With HSE06, we obtain for Sr2P2Se6 in #14 a calculated energy gap of 3.18 eV.
With r²SCAN, we obtain for Y6ON5 in #12 a B_0 of 169 GPa.
With r²SCAN, we obtain for Ni5PdSbTe2 in #107 a (ρλ)_max (worst transport axis) of 91.1 ×10⁻¹⁶ Ω m².
Calculations on La5Au2Ga in I4/mcm with r²SCAN yield a Fermi-level density of states of 0.96 per eV per atom.
With r²SCAN, we obtain for Ba4AgSn in C2/c a NN Ba–Ag separation of 3.35 Å and a NN Ba–Sn separation of 3.61 Å.
With r²SCAN, we obtain for CaMg8Rh4 in #139 a G-modulus of 33.2 GPa, a Young's modulus (Y) of 87.2 GPa, a Poisson's ratio of 0.31, a theoretical density of 4.47 g/cm3, a bulk modulus under hydrostatic loading of 78.0 GPa and a universal anisotropy of 0.94.
Calculations on Pt5Cu6Ag in #65 with r²SCAN yield an ε′(633 nm) of -8.5 and an imaginary part of the relative permittivity at 633 nm of 17.
With r²SCAN, we obtain for La2CuAl in #11 a NN Cu–Al separation of 2.40 Å and a NN La–Cu separation of 2.81 Å.
With r²SCAN, we obtain for Fe3Ni3Si2 in #47 an elastic constant C11 of 245 GPa, an elastic constant C12 of 148 GPa, an elastic constant C13 of 195 GPa, an elastic constant C22 of 297 GPa, an elastic constant C23 of 152 GPa and an elastic constant C33 of 282 GPa.
Calculations on LiLa4Cd3 in #139 with r²SCAN yield a lanthanum 5d density of states at the Fermi energy per eV per lanthanum atom of 1.38, a lanthanum 4f density of states at the Fermi energy per eV per lanthanum atom of 0.11 and a cadmium 4d density of states at the Fermi energy per eV per cadmium atom of 0.016.
Calculations on the 193Ir nuclear gamma resonance (NGR) spectrum of Co2RhIr3 in #166 with r²SCAN yield an Ir Mössbauer isomer shift with respect to iridium metal of 0.49 mm/s.
With r²SCAN+U, we obtain for Cu11Mn13O32 in #12 a NN Mn–O separation of 1.92 Å and a NN Cu–O separation of 1.95 Å.